Within vdW-DF3-opt2, Ta2AgBr12 in P-1 is found to have a mean atomic volume of 29.3 A^3/atom.
TaNbSi2C4 in P3m1 ((10-10)-plane biaxial strain: -1.5%) was studied in LDA, where its mean atomic volume equals 11.8 A^3/atom.
Hf3WO8 in Immm was studied in vdW-DF2, where its D(E) averaged from about 0.4 eV below to about 0.4 eV above EF equals 0.514 states/eV per atom.
Hf3Mn2Pd in P4/mmm was studied in r²SCAN, where its formation enthalpy equals -0.27 eV atom⁻¹.
Within LDA, VMo5 in Cmmm is found to have a D(E) averaged from about 0.2 eV below to about 0.2 eV above EF of 0.551 states/eV per atom.
Within optB88-vdW, Ag2CdSnSe4 in I-42m is found to have a mean atomic volume of 29.4 A^3/atom.
B2 NiMn in Pm-3m (-1.6% uniaxial deformation along [110]) was studied in r²SCAN, where its D(E) averaged from about 0.2 eV below to about 0.2 eV above EF equals 0.477 states/eV per atom, its mean Fermi velocity ⟨vF⟩ equals 4.495 10⁵ m/s, its spin polarisation of the electronic states near the Fermi level equals -32.56 %, its largest on-site spin moment equals 3.852 μ_B, its elastic strain energy equals 1.487 meV atom⁻¹ and its uniaxial stress (+ tensile, − compressive) equals -1.581 GPa.
Within PET-OMAD-S (machine-learned potential), Sc6AlN7 in Immm is found to have a lowest q = 0 optical phonon frequency ν_opt (minus sign if imaginary) of 75.32 1/cm.
Within r²SCAN, LiCuSc2Se4 in I-42m (under +1.8% shear between [100] and [001]) is found to have a static εr of 9.0.
Ta2Pd in P4/nmm (under +2.25% shear between [001] and [100]) was studied in r²SCAN, where its D(E) averaged from about 0.2 eV below to about 0.2 eV above EF equals 0.783 states/eV per atom, its elastic strain energy equals 2.349 meV atom⁻¹ and its shear stress equals 2.015 GPa.
Within LDA, β-copper tetraiodomercurate in I-42m (ε = +3% along [001], all other strain components zero) is found to have an elastic strain energy of 2.357 meV atom⁻¹ and a uniaxial stress (+ tensile, − compressive) of 0.787 GPa.
Within G0W0+BSE, InNbO4 (indium orthoniobate) in P2/c is found to have a binding energy Eb of the lowest-energy direct exciton of 0.552 eV, an energy of the first bright exciton of 4.461 eV and a 589 nm refractive index with excitonic contributions included of 2.333.